DFT results

reaction Ru(C6H6)(chd)* → Ru(chd)* + C6H6* on Ru(0001) precovered with 5.0 O per nm², 1.59 nm² cell, chd: 1,3-cyclohexadiene by r²SCAN+rVV10//rev-vdW-DF2 (remark: the same calculation in rev-vdW-DF2 missed its lab check on clean surfaces' barriers; the clean surface's value is doubtful; DFT didn't follow the whole path; the saddle is mainly another motion than the bond's breaking) -> transition-state destabilisation relative to the clean surface, both energies referenced to the gas (positive = less stable) 0.25 eV